First-principles data

Sm3WO6(BO3) [P63], at 300 K / r²SCAN / frequency below which heat is carried (50%) 47 cm-1 / frequency below which heat is carried (90%) 129 cm-1
AuIrS₂ [R3̄m], calculated at 600 K / r²SCAN / frequency below which heat is carried (50%) 68 cm-1 / frequency below which heat is carried (90%) 139 cm-1
CuAuIn₂Te₄ [I4̄2m], calculated at 300 K / r2SCAN+rVV10 / frequency below which heat is carried (50%) 39 cm-1 / frequency below which heat is carried (90%) 70 cm-1
cubic BaSnO₃, calculated at 300 K / r²SCAN / frequency below which heat is carried (50%) 90 cm-1 / frequency below which heat is carried (90%) 264 cm-1
Ag₂Ga₂GeO₆ [C2/m], calculated at 300 K / r²SCAN / frequency below which heat is carried (50%) 66 cm-1 / frequency below which heat is carried (90%) 205 cm-1
α-LaSc₃(BO₃)₄, calculated at 300 K / r²SCAN / frequency below which heat is carried (50%) 90 cm-1 / frequency below which heat is carried (90%) 275 cm-1
La₂ScAlS₆ [P2₁/c], calculated at 300 K / r²SCAN / frequency below which heat is carried (50%) 49 cm-1 / frequency below which heat is carried (90%) 217 cm-1
CaGeSe₂ [Pmn2₁], calculated at 300 K / r2SCAN+rVV10 / frequency below which heat is carried (50%) 92 cm-1 / frequency below which heat is carried (90%) 199 cm-1
CuCoCrO₄ [P4₁22], calculated at 600 K / r2SCAN+U / frequency below which heat is carried (50%) 63 cm-1 / frequency below which heat is carried (90%) 302 cm-1
Cu3AsS4 [Pmn21], at 300 K / r²SCAN / frequency below which heat is carried (50%) 40 cm-1 / frequency below which heat is carried (90%) 70 cm-1
ordered Sn₀.₂₅Ge₀.₂₅Si₀.₅ [I4̄2d], calculated at 300 K / r²SCAN / frequency below which heat is carried (50%) 55 cm-1 / frequency below which heat is carried (90%) 111 cm-1
CaLu₂O₄ [Fd3̄m], calculated at 600 K / r²SCAN / frequency below which heat is carried (50%) 47 cm-1 / frequency below which heat is carried (90%) 102 cm-1